formula & system & method & remark & solution energy (taking up corundum and H2O and giving off monoclinic HfO2) [eV per Al] \\
\hline
slab model of the orthorhombic Pca21 HfO$_2$ (001) surface (free-standing, 6 cation layers) & polar axis c, 1×2 cell, with 2 × (OH⁻ added on the positive face and H⁺ added on the negative face), doped with 1 Al for Hf and 1 interstitial H per 52 Å² cell, dopants in the middle layers & r²SCAN+rVV10 & not checked against measurements & 0.581 \\